{"compound": "ordered Ta₀.₅Nb₀.₅W₂", "space_group": "P3̄m1", "method": "PBEsol", "volume per atom [Å³ per atom]": 16.2}
{"compound": "CaZn₂GaSi", "space_group": "I4̄m2", "method": "HSEsol", "D(E) averaged from about 0.2 eV below to about 0.2 eV above E_F [states/eV per atom]": 0.177}
{"compound": "Na₃Ba₂CaSb₂Bi", "space_group": "Amm2", "method": "TASK", "hole effective mass m_h* harmonically averaged over directions [m_e]": 0.459}
{"compound": "Rb₂ZrClBr₅", "space_group": "I4mm", "method": "DD-PBE0", "theoretical widest DOS gap near the Fermi level E_F [eV]": 5.090, "theoretical gap between the highest occupied and lowest unoccupied levels [eV]": 5.090}
{"compound": "Ti3Pt2NiSi3", "space_group": "Imm2", "method": "HISS", "theoretical E_g [eV]": 1.28}
{"compound": "La₃Pt₃Ni", "space_group": "Imm2", "system": "(100) surface, d_slab = 4.0 Å", "method": "r2SCAN", "γ_surf [J m⁻²]": 1.06}
{"compound": "HgZn5Te6", "space_group": "R3", "system": "As substituting for Te (site 2 of 4), 1 in 12", "method": "PET-MAD-S 1.6 (machine-learned potential)", "substitutional energy [eV]": 1.16}
{"compound": "In₄SiCS₂", "space_group": "I4̄2m", "method": "PBEsol", "polycrystalline P-wave velocity [km s⁻¹]": 4.639, "polycrystalline shear wave velocity [km s⁻¹]": 2.448, "θ_D^el [K]": 284.8}
{"compound": "Ba₂Lu₂O₅", "space_group": "Ima2", "system": "neutral lithium interstitial defect (Liᵢ), 36-atom supercell, elemental reference states", "method": "MACE-MPA-0+D3(BJ) (machine-learned potential)", "E_form [eV]": -0.51}
{"compound": "Ag₂CdGeSe₃Te", "space_group": "Cm", "method": "PBEsol", "shear modulus (VRH average) [GPa]": 14.47, "Young's modulus (Voigt–Reuss–Hill average) [GPa]": 39.64, "ν_VRH": 0.369, "polycrystalline P-wave velocity [km s⁻¹]": 3.444, "polycrystalline shear wave velocity [km s⁻¹]": 1.567, "θ_D^el [K]": 175.4}
{"compound": "SbSe₂", "space_group": "C2/m", "system": "2D sheet, 2-layer slab", "method": "TASK", "remark": "doubtful", "ionization energy [eV]": 4.99}
{"compound": "1T-NbS₂", "system": "copper dopant on a niobium site (CuNb), 1 in every 9 substituted", "method": "HSE06+D3(BJ)", "D(E) averaged from about 0.4 eV below to about 0.4 eV above E_F [states/eV per atom]": 0.320}
{"compound": "PtPd₄", "space_group": "I4/m", "method": "HSE06", "D(E) averaged from about 0.2 eV below to about 0.2 eV above E_F [states/eV per atom]": 1.315}
{"compound": "Ba2Pd3In", "space_group": "R-3m", "method": "HSE06", "D(E) averaged from about 0.4 eV below to about 0.4 eV above E_F [states/eV per atom]": 0.500}
{"compound": "RbNa2H3", "space_group": "Immm", "system": "(100) surface, 7.6 Å film", "method": "PBEsol", "theoretical min. direct gap [eV]": 2.873}
{"compound": "NiRe2O8", "space_group": "P-3m1", "system": "neutral Re vacancy, 33-atom cell", "method": "rVV10", "net μ_spin per cell [μ_B]": 7, "largest on-site spin moment [μ_B]": 1.629}
{"compound": "Sc3Ru2Pt", "system": "(101) film, about 12 Å thick ({310} on the underlying cubic axes), with Fe for the outermost Ru", "method": "HSE06", "theoretical E_g [eV]": 0.00}
{"compound": "Ti₂Ga", "space_group": "I4/mmm", "system": "tungsten dopant on a titanium site (WTi), 1 in every 18 substituted", "method": "PBEsol", "substitutional energy [eV]": 0.66}
{"compound": "ordered Cd₀.₂Hg₀.₆Zn₀.₂Se", "space_group": "Imm2", "system": "(010) surface, d_slab = 8.5 Å", "method": "SG4", "ionization energy [eV]": 5.26}
{"compound": "GaAl₆As₇", "space_group": "R3", "system": "selenium dopant on an arsenic site (SeAs) (site 1 of 3), 1 in every 28 substituted", "method": "r2SCAN", "remark": "doubtful", "substitutional energy [eV]": 0.59}
{"compound": "ZnAl₂Se₄", "space_group": "I4̄2m", "system": "(101) surface, d_slab = 9.7 Å", "method": "BLYP", "remark": "doubtful: it includes the strain energy of another functional's geometry", "γ_surf [J m⁻²]": 0.44}
{"compound": "Zr3RhPd2Al3", "space_group": "P-62m", "system": "(10-10) surface, 6.2 Å film", "method": "r²SCAN+rVV10", "remark": "doubtful", "D(E) averaged from about 0.2 eV below to about 0.2 eV above E_F [states/eV per atom]": 0.963}
{"compound": "Y₂RuPt₃Ga₄", "space_group": "P4̄m2", "system": "neutral ruthenium on the platinum site (RuPt) (5-fold site), calculated in a cell of 40 atoms", "method": "r2SCAN", "mean radial shift ⟨Δr⟩ of the defect's first neighbours (negative if inward) [angstrom]": -0.026, "maximum host-atom displacement [angstrom]": 0.057}
{"compound": "Sc₅P₄O", "space_group": "I4", "method": "MACE-MPA-0 (machine-learned potential)", "shear modulus (VRH average) [GPa]": 67.54, "Young's modulus (Voigt–Reuss–Hill average) [GPa]": 159.1, "stiffness matrix element C11 [GPa]": 207.5, "stiffness matrix element C12 [GPa]": 49.10, "stiffness matrix element C13 [GPa]": 16.91, "stiffness matrix element C33 [GPa]": 169.6}